Simulation summary

We ran r2SCAN meta-GGA on Ba3Ag3Al8 [Immm] and found that its elastic stiffness constant C44 is 23.9 GPa, its elastic stiffness constant C55 is 36.0 GPa and its elastic stiffness constant C66 is 35.4 GPa.
We ran r2SCAN meta-GGA on Ge3SiZr5 [P63/mcm, hexagonal] and found that its elastic stiffness constant C11 is 260 GPa, its elastic stiffness constant C12 is 76.2 GPa, its elastic stiffness constant C13 is 69.1 GPa, its elastic stiffness constant C33 is 229 GPa and its elastic stiffness constant C44 is 85.8 GPa.
When BaO8Si2Te [C2/m, monoclinic] is calculated with r2SCAN meta-GGA, the elastic stiffness constant C44 is 44.7 GPa, the elastic stiffness constant C55 is 45.8 GPa, the elastic stiffness constant C66 is 54.4 GPa, the elastic stiffness constant C15 is -18.4 GPa, the elastic stiffness constant C25 is -21.7 GPa and the elastic stiffness constant C35 is -20.6 GPa.
When Mn(H2PO4)2·2H2O [P21/c, monoclinic] is calculated with r²SCAN+U+rVV10, the elastic stiffness constant C44 is 33.0 GPa, the elastic stiffness constant C55 is 23.6 GPa, the elastic stiffness constant C66 is 23.4 GPa, the elastic stiffness constant C15 is -13.0 GPa, the elastic stiffness constant C25 is -8.2 GPa and the elastic stiffness constant C35 is -18.4 GPa.
We ran r²SCAN+rVV10 on Cl6Pb2Pd [P21/c, monoclinic] and found that its elastic stiffness constant C46 is 3.2 GPa.
When CCaFe2ScSi2 [Cm, monoclinic] is calculated with r2SCAN meta-GGA, the elastic stiffness constant C46 is 0.3 GPa.
We ran r2SCAN meta-GGA on PdAu3Zn [P-1] and found that its elastic stiffness constant C11 is 191 GPa, its elastic stiffness constant C12 is 122 GPa, its elastic stiffness constant C13 is 141 GPa, its elastic stiffness constant C22 is 195 GPa, its elastic stiffness constant C23 is 133 GPa and its elastic stiffness constant C33 is 189 GPa.
When aluminium oxyfluoride (AlOF) [P21/c, monoclinic] is calculated with r2SCAN meta-GGA, the elastic stiffness constant C11 is 231 GPa, the elastic stiffness constant C12 is 81.3 GPa, the elastic stiffness constant C13 is 123 GPa, the elastic stiffness constant C22 is 180 GPa, the elastic stiffness constant C23 is 100 GPa and the elastic stiffness constant C33 is 240 GPa.
We ran r2SCAN meta-GGA on Ca8GeSn2 [C2/m, monoclinic] and found that its elastic stiffness constant C46 is 1.6 GPa.
When Y2MgNi4Ge3 [P-4m2] is calculated with r2SCAN meta-GGA, the elastic stiffness constant C11 is 192 GPa, the elastic stiffness constant C12 is 63.9 GPa, the elastic stiffness constant C13 is 101 GPa, the elastic stiffness constant C33 is 165 GPa, the elastic stiffness constant C44 is 50.5 GPa and the elastic stiffness constant C66 is 44.5 GPa.
When bismuth trisulfide (Bi2S3) [R-3c, rhombohedral] is calculated with r²SCAN+rVV10, the elastic stiffness constant C11 is 68.0 GPa, the elastic stiffness constant C12 is 54.8 GPa, the elastic stiffness constant C13 is 51.6 GPa, the elastic stiffness constant C33 is 68.7 GPa, the elastic stiffness constant C44 is 19.4 GPa and the elastic stiffness constant C14 is -1.2 GPa.
We ran r²SCAN+rVV10 on BiIn4 [C2/m, monoclinic] and found that its elastic stiffness constant C44 is 16.9 GPa, its elastic stiffness constant C55 is 11.0 GPa, its elastic stiffness constant C66 is 13.5 GPa, its elastic stiffness constant C15 is -0.8 GPa, its elastic stiffness constant C25 is -5.5 GPa and its elastic stiffness constant C35 is -0.1 GPa.
We ran r2SCAN meta-GGA on Ir5RuSc6 [Cmmm, orthorhombic] and found that its elastic stiffness constant C11 is 294 GPa, its elastic stiffness constant C12 is 121 GPa, its elastic stiffness constant C13 is 116 GPa, its elastic stiffness constant C22 is 294 GPa, its elastic stiffness constant C23 is 116 GPa and its elastic stiffness constant C33 is 299 GPa.
When c-trizirconium tetranitride [I-43d, cubic] is calculated with r2SCAN meta-GGA, the elastic stiffness constant C11 is 362 GPa, the elastic stiffness constant C12 is 110 GPa and the elastic stiffness constant C44 is 99.9 GPa.
We ran r2SCAN meta-GGA on Al2Nb3Pt4 [C2/m, monoclinic] and found that its elastic stiffness constant C46 is -22.8 GPa.
When Bi2LaNa3S6 [C2/m, monoclinic] is calculated with r2SCAN meta-GGA, the elastic stiffness constant C46 is 4.7 GPa.
When Ag2O4Ru [C2/m, monoclinic] is calculated with r2SCAN meta-GGA, the elastic stiffness constant C11 is 163 GPa, the elastic stiffness constant C12 is 75.1 GPa, the elastic stiffness constant C13 is 107 GPa, the elastic stiffness constant C22 is 210 GPa, the elastic stiffness constant C23 is 85.1 GPa and the elastic stiffness constant C33 is 207 GPa.
When Y3ZnSi3 [Imm2] is calculated with r2SCAN meta-GGA, the elastic stiffness constant C44 is 58.8 GPa, the elastic stiffness constant C55 is 63.4 GPa and the elastic stiffness constant C66 is 85.0 GPa.
When C4H14Br2N2 [P21/c, monoclinic] is calculated with r²SCAN+rVV10, the elastic stiffness constant C11 is 19.0 GPa, the elastic stiffness constant C12 is 10.8 GPa, the elastic stiffness constant C13 is 11.6 GPa, the elastic stiffness constant C22 is 25.8 GPa, the elastic stiffness constant C23 is 16.5 GPa and the elastic stiffness constant C33 is 28.6 GPa.
When indium(II) selenide (InSe) [Pnnm, orthorhombic] is calculated with r²SCAN+rVV10, the elastic stiffness constant C11 is 24.6 GPa, the elastic stiffness constant C12 is 30.5 GPa, the elastic stiffness constant C13 is 20.3 GPa, the elastic stiffness constant C22 is 125 GPa, the elastic stiffness constant C23 is 18.9 GPa and the elastic stiffness constant C33 is 72.3 GPa.
We ran r2SCAN meta-GGA on DyCrB4 [Pbam] and found that its elastic stiffness constant C44 is 216 GPa, its elastic stiffness constant C55 is 214 GPa and its elastic stiffness constant C66 is 237 GPa.
We ran r2SCAN meta-GGA on CdGeIn2N4 [I-42m, tetragonal] and found that its elastic stiffness constant C11 is 211 GPa, its elastic stiffness constant C12 is 122 GPa, its elastic stiffness constant C13 is 128 GPa, its elastic stiffness constant C33 is 178 GPa, its elastic stiffness constant C44 is 94.9 GPa and its elastic stiffness constant C66 is 88.3 GPa.
When Mn5B3 [I4/mcm] is calculated with r2SCAN meta-GGA, the elastic stiffness constant C11 is 434 GPa, the elastic stiffness constant C12 is 43.6 GPa, the elastic stiffness constant C13 is 115 GPa, the elastic stiffness constant C33 is 318 GPa, the elastic stiffness constant C44 is 183 GPa and the elastic stiffness constant C66 is 186 GPa.
When Bi6O16TiV2 [C2, monoclinic] is calculated with r2SCAN meta-GGA, the elastic stiffness constant C46 is 4.5 GPa.
We ran r²SCAN+rVV10 on Bi2LaMg [P4/nmm, tetragonal] and found that its elastic stiffness constant C11 is 85.8 GPa, its elastic stiffness constant C12 is 38.2 GPa, its elastic stiffness constant C13 is 33.3 GPa, its elastic stiffness constant C33 is 74.1 GPa, its elastic stiffness constant C44 is 26.1 GPa and its elastic stiffness constant C66 is 38.7 GPa.
When C4Nb5Zr [C2/m, monoclinic] is calculated with r2SCAN meta-GGA, the elastic stiffness constant C11 is 392 GPa, the elastic stiffness constant C12 is 127 GPa, the elastic stiffness constant C13 is 163 GPa, the elastic stiffness constant C22 is 435 GPa, the elastic stiffness constant C23 is 147 GPa and the elastic stiffness constant C33 is 371 GPa.
When Sr6Ir(CN2)2N3 [P21212] is calculated with r2SCAN meta-GGA, the elastic stiffness constant C11 is 131 GPa, the elastic stiffness constant C12 is 49.2 GPa, the elastic stiffness constant C13 is 36.3 GPa, the elastic stiffness constant C22 is 102 GPa, the elastic stiffness constant C23 is 37.9 GPa and the elastic stiffness constant C33 is 103 GPa.
When IrSnTe [P21, monoclinic] is calculated with r2SCAN meta-GGA, the elastic stiffness constant C46 is -22.1 GPa.
When La6GeTe5 [C2/m] is calculated with r²SCAN+rVV10, the elastic stiffness constant C44 is 49.8 GPa, the elastic stiffness constant C55 is 50.2 GPa, the elastic stiffness constant C66 is 33.4 GPa, the elastic stiffness constant C15 is -23.3 GPa, the elastic stiffness constant C25 is 23.1 GPa and the elastic stiffness constant C35 is 0.1 GPa.
When Al3CoCu2HfZr2 [Amm2, orthorhombic] is calculated with r2SCAN meta-GGA, the elastic stiffness constant C44 is 68.8 GPa, the elastic stiffness constant C55 is 107 GPa and the elastic stiffness constant C66 is 110 GPa.
We ran r2SCAN meta-GGA on In5RbS8 [C2/m, monoclinic] and found that its elastic stiffness constant C46 is -1.0 GPa.
We ran r2SCAN meta-GGA on Ir3PtZr4 [Pm, monoclinic] and found that its elastic stiffness constant C44 is 79.6 GPa, its elastic stiffness constant C55 is 48.3 GPa, its elastic stiffness constant C66 is 61.3 GPa, its elastic stiffness constant C15 is -2.0 GPa, its elastic stiffness constant C25 is -1.9 GPa and its elastic stiffness constant C35 is 0.4 GPa.